DFT results

We ran LAK on r²SCAN geometries on a Ga atom (bonded to 4 O; 3.81 Å from the defect) at an O vacancy holding one H (charge -1; as H on metal; the missing O was bonded to 1 In, 1 Ga and 1 Zn; nearest metals Zn at 1.5 Å, Ga at 1.9 Å, In at 2.2 Å, Zn at 2.7 Å and In at 3.1 Å) in low-density a-InGaZnO₄ model with ρ = 5.24 g·cm⁻³ (remark: such values missed their lab check; a learned potential made the glass; metals trap two of the electrons, and in HSE06 such forms are almost never as stable as charge +1) and found that its quadrupole coupling C_Q of ⁷¹Ga is 15.4 MHz.